orthorhombic CdAs in No. 61 by r2SCAN -> C11 83.9 GPa, C12 46.3 GPa, C13 38.0 GPa, C22 105 GPa, C23 40.7 GPa, C33 92.0 GPa
triclinic SnNiF4 in No. 2 by r2SCAN+U -> C45 -1.9 GPa, C46 -1.6 GPa, C56 -7.0 GPa
orthorhombic Fe3Mn13 in No. 38 by r2SCAN -> C44 46.1 GPa, C55 101 GPa, C66 92.0 GPa
Pt9In2Al in P4/mmm by r2SCAN -> C11 298 GPa, C12 196 GPa, C13 189 GPa, C33 299 GPa, C44 89.2 GPa, C66 93.5 GPa
MgIn in Pmma by r2SCAN -> C11 64.0 GPa, C12 32.4 GPa, C13 36.4 GPa, C22 66.6 GPa, C23 36.1 GPa, C33 70.0 GPa
monoclinic PdGeTe4 in No. 10 by r2SCAN+rVV10 -> C46 13.9 GPa
orthorhombic ZrTb2S5 in No. 62 by r2SCAN -> C44 53.6 GPa, C55 51.0 GPa, C66 50.2 GPa
Y2Sc3S6 in C2/m by r2SCAN -> C46 22.1 GPa
monoclinic H6O2ZrF6 in No. 15 by r2SCAN+rVV10 -> C44 18.0 GPa, C55 33.5 GPa, C66 19.0 GPa, C15 20.0 GPa, C25 11.9 GPa, C35 -10.9 GPa
tetragonal FeMnScSi2 in No. 119 by r2SCAN -> C11 193 GPa, C12 143 GPa, C13 77.9 GPa, C33 246 GPa, C44 91.2 GPa, C66 116 GPa
tetragonal Mg4BaGe2 in No. 136 by r2SCAN -> C11 82.9 GPa, C12 29.7 GPa, C13 23.1 GPa, C33 99.6 GPa, C44 32.8 GPa, C66 28.3 GPa
tetragonal ScAuBa2O4 in No. 123 by r2SCAN -> C11 173 GPa, C12 54.7 GPa, C13 50.3 GPa, C33 224 GPa, C44 14.5 GPa, C66 59.8 GPa
Nb3VB7 in Cmcm by r2SCAN -> C11 525 GPa, C12 152 GPa, C13 158 GPa, C22 545 GPa, C23 161 GPa, C33 542 GPa
cubic Mn4WHf in No. 216 by r2SCAN -> C11 227 GPa, C12 58.7 GPa, C44 93.8 GPa
C22H34MnN6O12 in P-1 by r2SCAN+rVV10 -> C45 2.3 GPa, C46 1.8 GPa, C56 0.4 GPa
orthorhombic AlFeSi2 in No. 63 by r2SCAN -> C11 260 GPa, C12 106 GPa, C13 121 GPa, C22 342 GPa, C23 61.2 GPa, C33 295 GPa
monoclinic Ni4Hf3Sc in No. 6 by r2SCAN -> C11 201 GPa, C12 130 GPa, C13 131 GPa, C22 208 GPa, C23 109 GPa, C33 173 GPa
triclinic C12H36AgBiI12N4 in No. 2 by r2SCAN+rVV10 -> C45 0.0 GPa, C46 0.3 GPa, C56 -0.4 GPa
monoclinic GaIrNi in No. 12 by r2SCAN -> C44 119 GPa, C55 63.4 GPa, C66 114 GPa, C15 31.7 GPa, C25 -12.0 GPa, C35 -22.6 GPa
rhombohedral IrYBa3O6 in No. 167 by r2SCAN -> C11 172 GPa, C12 78.3 GPa, C13 66.6 GPa, C33 235 GPa, C44 52.7 GPa, C14 6.3 GPa
triclinic Gd4CaO7 in No. 2 by r2SCAN -> C24 15.1 GPa, C25 0.2 GPa, C26 -0.4 GPa, C34 15.7 GPa, C35 -0.4 GPa, C36 -0.3 GPa
rhombohedral Al3MoSc2 in No. 166 by r2SCAN -> C11 199 GPa, C12 54.1 GPa, C13 70.6 GPa, C33 236 GPa, C44 85.7 GPa, C14 14.2 GPa
Y5Sc5Si6 in Amm2 by r2SCAN -> C11 155 GPa, C12 26.8 GPa, C13 28.0 GPa, C22 191 GPa, C23 51.4 GPa, C33 194 GPa
monoclinic AuBO3 in No. 14 by r2SCAN+rVV10 -> C44 115 GPa, C55 36.3 GPa, C66 29.5 GPa, C15 -12.1 GPa, C25 -44.8 GPa, C35 -59.6 GPa
orthorhombic silicon monoselenide in No. 36 by r2SCAN+rVV10 -> C44 9.7 GPa, C55 13.1 GPa, C66 20.3 GPa
monoclinic In2Sr5Ba5 in No. 12 by r2SCAN -> C46 0.6 GPa
monoclinic VZr2Ba3O9 in No. 12 by r2SCAN+U -> C11 304 GPa, C12 92.3 GPa, C13 102 GPa, C22 290 GPa, C23 89.8 GPa, C33 290 GPa
Ta3AlC2 in P63/mmc by r2SCAN -> C11 474 GPa, C12 131 GPa, C13 135 GPa, C33 402 GPa, C44 184 GPa
MgFe6Ga6 in Immm by r2SCAN -> C11 238 GPa, C12 44.9 GPa, C13 84.3 GPa, C22 238 GPa, C23 39.2 GPa, C33 244 GPa
tetragonal WCr4F12 in No. 139 by r2SCAN+U -> C11 76.4 GPa, C12 68.1 GPa, C13 24.3 GPa, C33 182 GPa, C44 28.9 GPa, C66 42.5 GPa
tetragonal IrTa2B2 in No. 127 by r2SCAN -> C11 581 GPa, C12 145 GPa, C13 242 GPa, C33 415 GPa, C44 182 GPa, C66 213 GPa
monoclinic In2GeS4 in No. 12 by r2SCAN -> C44 19.8 GPa, C55 28.6 GPa, C66 33.3 GPa, C15 1.0 GPa, C25 -13.7 GPa, C35 -7.8 GPa